{"compound": "Al2CO", "space_group": "P-6m2, #187", "system": "under 6 GPa", "method": "r2SCAN", "volume [Å³ per atom]": 10.1}